Computed values

According to r²SCAN, ZnTe (F-43m) (shear plane (111), shear direction [11-2], remaining stresses zero) has a relative volume change at 21% shear strain of -1.1 %, a relative volume change at 24.5% shear strain of -1.5 %, a relative volume change at 28% shear strain of -2.0 %, a relative volume change at 31.5% shear strain of -2.6 %, a relative volume change at 35% shear strain of -3.2 % and a relative volume change at 38.5% shear strain of -3.8 %.
According to r2SCAN+rVV10, BN (P6_3/mmc) (hexagonal layered structure stretched along [10-10], all other stress components relaxed) has a relative change in volume ΔV/V_0 under 15% tensile strain of 10.6 %, a relative change in volume ΔV/V_0 under 17.5% tensile strain of 13.3 %, a relative change in volume ΔV/V_0 under 20% tensile strain of 15.4 % and a relative change in volume ΔV/V_0 under 22.5% tensile strain of 17.3 %.
At the r²SCAN level, ZnSe (F-43m) (shear plane (111), shear direction [11-2], remaining stresses zero) shows a relative volume change at 21% shear strain of -1.3 %, a relative volume change at 24.5% shear strain of -1.8 %, a relative volume change at 28% shear strain of -2.3 %, a relative volume change at 31.5% shear strain of -3.0 %, a relative volume change at 35% shear strain of -3.7 % and a relative volume change at 38.5% shear strain of -4.4 %.
According to r²SCAN, Ga2O3 (C2/m) (β-gallia-type structure, axes b < c < a, β = 104°, in uniaxial strain normal to (010), lateral lattice held) has a relative change in volume ΔV/V_0 under 1.2% tensile strain of 1.2 %, a relative change in volume ΔV/V_0 under 3% tensile strain of 3.0 % and a relative change in volume ΔV/V_0 under 6% tensile strain of 6.0 %.
According to r²SCAN, RuSi (Pm-3m) (in uniaxial strain normal to (100), lateral lattice held) (remark: run without spin, though a magnetic state lies lower at the highest stress; past the first instability in r2SCAN) has a relative change in volume ΔV/V_0 under 12% tensile strain of 12.0 %, a relative change in volume ΔV/V_0 under 15% tensile strain of 15.0 %, a relative change in volume ΔV/V_0 under 18% tensile strain of 18.0 %, a relative change in volume ΔV/V_0 under 21% tensile strain of 21.0 %, a relative change in volume ΔV/V_0 under 24% tensile strain of 24.0 % and a relative change in volume ΔV/V_0 under 27% tensile strain of 27.0 %.
At the r²SCAN level, VC (Fm-3m) (tensile axis ∥ [100], all other σ_ij = 0) (remark: past the first instability in r2SCAN) shows a relative change in volume ΔV/V_0 under 20% tensile strain of 13.8 % and a relative change in volume ΔV/V_0 under 22.5% tensile strain of 15.6 %.
According to r²SCAN, GeTe (R3m) (polar rhombohedral, (11-20) plane sheared in the [-1101] direction, all other stresses relaxed to zero) (remark: the structure may change to another form before the highest stress) has a relative volume change at 12.2% shear strain of 5.3 % and a relative volume change at 14% shear strain of 6.9 %.
According to r²SCAN, BAs (F-43m) (in shear on (110) along [1-10], other stresses relaxed) has a relative volume change at 21% shear strain of -0.3 %, a relative volume change at 24.5% shear strain of -0.5 %, a relative volume change at 28% shear strain of -0.9 %, a relative volume change at 31.5% shear strain of -1.3 %, a relative volume change at 35% shear strain of -1.7 % and a relative volume change at 38.5% shear strain of -2.1 %.
At the r²SCAN level, InAs (F-43m) ([111] tensile test at a constant confining pressure of 4 GPa, other stresses relaxed, stress and strain measured from the hydrostatically compressed state) shows a relative change in volume ΔV/V_0 under 25% tensile strain of 17.1 %.
According to r²SCAN, an ordered alloy with silver at a site fraction x = 1/16 on the ruthenium sublattice of Ru (P6_3/mmc) (neutral Ru15Ag supercell, space group P-6m2, uniaxial tension along [0001], all other stress components relaxed) (remark: run without spin, though a magnetic state lies lower at the highest stress) has a relative change in volume ΔV/V_0 under 12.5% tensile strain of 7.3 %, a relative change in volume ΔV/V_0 under 15% tensile strain of 8.7 %, a relative change in volume ΔV/V_0 under 17.5% tensile strain of 10.2 % and a relative change in volume ΔV/V_0 under 20% tensile strain of 11.6 %.
According to r²SCAN, NbN (Fm-3m) ([111] tensile test at a constant confining pressure of 8 GPa, other stresses relaxed, stress and strain measured from the hydrostatically compressed state) (remark: in r2SCAN the structure is unstable, or nearly so, even before it's strained) has a relative change in volume ΔV/V_0 under 25% tensile strain of 6.9 %, a relative change in volume ΔV/V_0 under 27.5% tensile strain of 8.3 %, a relative change in volume ΔV/V_0 under 30% tensile strain of 9.6 %, a relative change in volume ΔV/V_0 under 32.5% tensile strain of 10.9 %, a relative change in volume ΔV/V_0 under 35% tensile strain of 12.6 % and a relative change in volume ΔV/V_0 under 37.5% tensile strain of 14.3 %.
At the r²SCAN level, RuO2 (P4_2/mnm) (rutile-type, [001] uniaxial tension, all other stress components relaxed) (remark: past the first instability in r2SCAN) shows a relative change in volume ΔV/V_0 under 15% tensile strain of 7.0 %, a relative change in volume ΔV/V_0 under 17.5% tensile strain of 8.8 %, a relative change in volume ΔV/V_0 under 20% tensile strain of 10.5 %, a relative change in volume ΔV/V_0 under 21.2% tensile strain of 11.3 %, a relative change in volume ΔV/V_0 under 22.5% tensile strain of 12.3 % and a relative change in volume ΔV/V_0 under 23.8% tensile strain of 13.0 %.
According to r²SCAN, InSb (F-43m) (in shear on (111) along [11-2], other stresses relaxed) has a relative volume change at 21% shear strain of -1.2 %, a relative volume change at 24.5% shear strain of -1.7 %, a relative volume change at 28% shear strain of -2.3 %, a relative volume change at 31.5% shear strain of -3.1 %, a relative volume change at 35% shear strain of -4.0 % and a relative volume change at 38.5% shear strain of -5.0 %.
According to r²SCAN, LiTaO3 (R3c) (LiNbO3-type phase, biaxial tension in (0001), ε_xx = ε_yy, σ_zz = 0, z normal to the plane) (remark: the structure may change to another form before the highest stress; past the first instability in r2SCAN) has a volumetric strain under a biaxial strain of 23% of 39.8 %, a volumetric strain under a biaxial strain of 23.5% of 40.4 % and a volumetric strain under a biaxial strain of 24% of 40.4 %.
According to r²SCAN, an ordered alloy with boron at a site fraction x = 1/2 on the aluminum sublattice of AlN (P6_3mc) (wurtzite-derived AlBN2 supercell, neutral, Cm, B in whole (0001) planes, under (10-10)[-12-10] shear, other stress components fully relaxed) (remark: the cell distorts with no load, and only one orientation of that was followed; B has broken a bond, so the cell is no longer wurtzite) has a relative volume change at 15.8% shear strain of -0.2 % and a relative volume change at 17.5% shear strain of -0.6 %.
At the r²SCAN level, AuSn (P6_3/mmc) (NiAs-type phase, under pure shear stress on (10-10) along [-12-10]) shows a relative volume change at 21% shear strain of -0.4 %, a relative volume change at 24.5% shear strain of -0.4 % and a relative volume change at 28% shear strain of -0.4 %.